Simulation summary

formula & space group & system & method & remark & result \\
\hline
WPd3 & Pmmn & (100) surface, 4.5 Å film & HSE06 hybrid DFT & - & computed band gap 0.0 eV \\
orthorhombic RhCu2Al4 & Cmmm, No. 65 & substitutional iron on the copper site (FeCu), site fraction 1/8 & SOGGA & - & density of states within about 0.4 eV of the Fermi level 0.305 states/eV per atom; spin polarisation near the Fermi level -0.96 % \\
rhombohedral MgIr2Zn6 & R-3m, No. 166 & - & r2SCAN meta-GGA & - & volume 14 Å³ per atom \\
Ga8Al2AsPSb8 & Cm & - & r2SCAN meta-GGA & - & volume 28 Å³ per atom \\
trigonal Ni3Cu2Al & P-3m1, No. 164 & - & DFT-LDA & - & density of states within about 0.4 eV of the Fermi level 0.928 states/eV per atom \\
Ba2SrCaTi4O12 & I4mm & - & vdW-DF-cx & doubtful & mean electron effective mass 0.58 electron masses \\
monoclinic Li2UTe3(010) surface & C2/m, No. 12 & 6.4 Å thick layer & GGA-PBEsol & - & surface energy 0.9 J/m² \\
cubic WMn2 & Fd-3m, No. 227 & - & HSEsol & - & density of states within about 0.4 eV of the Fermi level 0.846 states/eV per atom \\
orthorhombic Ti3FeN & Cmcm, No. 63 & - & GGA-PBEsol & - & lowest optical phonon at the zone centre (negative if imaginary) 146.7 cm⁻¹ \\
Ba2Mg4Te5S & C2 & - & GGA-PBEsol & - & computed band gap 0.7 eV \\
orthorhombic Cd2HgTe3 & Cmc2_1, No. 36 & - & AK13 & - & computed band gap 1.1 eV \\
Sn2OFBr & Cmme & - & SevenNet-l3i5 (machine-learned potential) & - & lowest optical phonon at the zone centre (negative if imaginary) -31.83 cm⁻¹ \\
Au5Cu & - & film, in (100) orientation,, thickness ≈ 10 Å, Li substituted for the outermost Au & r2SCAN meta-GGA & - & work function 2.8 eV \\
monoclinic Ga8Te5S3 & Pm, No. 6 & - & HSE06+D3(BJ) & - & computed band gap 1.3 eV \\
tetragonal Y8CuAu5Zn2 & I4/mmm, No. 139 & - & MACE-MPA-0 (machine-learned potential) & - & transverse speed of sound in a polycrystal 1.981 km/s; elastic Debye temperature 231.2 K \\
triclinic H4MnPO5F & P-1, No. 2 & neutral vacancy on the hydrogen sublattice (VH) (site 4 of 4), supercell size: 24 atoms, reference: pure elements & rVV10 & - & formation energy 1.0 eV \\
tetragonal Sr2CoO2Cl2 & I4/mmm, No. 139 & substitutional iron on the cobalt site (FeCo), site fraction 1/5 & r2SCAN meta-GGA & - & lattice constant a 4.040 Å; lattice constant c 15.25 Å; mean distance from the doped site to its 4 nearest neighbours 1.995 Å; change in volume per atom 0.166 % \\
Rh2Ni3 & - & film, in (001) orientation,, ~13 Å thick ({110} of the parent cubic lattice), outermost Ni replaced by Pt & vdW-DF-cx & - & density of states within about 0.2 eV of the Fermi level 1.870 states/eV per atom; spin polarisation near the Fermi level -4.78 %; largest spin moment on one atom 0.466 μB \\
AgTl3Te2 & P21/c & neutral Te-on-Tl antisite (8-fold site), 24-atom cell, from the pure elements & AM05 & doubtful: it includes the strain energy of another functional's geometry & formation energy 1.0 eV \\
Y2ScIn3Se6 & C2/m & Tl substituting for In (site 2 of 2), 1 in 12 & r2SCAN meta-GGA & - & substitution energy -0.4 eV \\
cubic Y2CuGa(110) surface & Fm-3m, No. 225 & 9.9 Å thick layer & r2SCAN meta-GGA & - & mean distance to the nearest neighbour 2.927 Å; distance between the film's outermost nuclei 7.546 Å; shortest distance between two atoms 2.839 Å \\
orthorhombic germanium oxide(100) surface & Pnma, No. 62 & 7.2 Å thick layer & r2SCAN meta-GGA & - & ionization potential 6.7 eV \\
TiRuAl2 & F-43m & - & AM05 & - & computed band gap 0.5 eV \\
rhombohedral Cd5S2Se3(11-20) surface & R3m, No. 160 & 6.3 Å thick layer & rev-vdW-DF2 & - & computed smallest direct gap 1.523 eV \\